First-principles data

| Formula | Space group | Case | Method | Remark | Result |
|---|---|---|---|---|---|
| SrHfO3 | R-3 | neutral Sr vacancy, 30-atom cell, from the pure elements | WC | doubtful: it includes the strain energy of another functional's geometry | ΔE$_f$ 9.34 eV |
| monoclinic PtCu$_3$Zn | C2/m | - | vdW-DF-C09 | - | calculated bandgap 0.00 eV |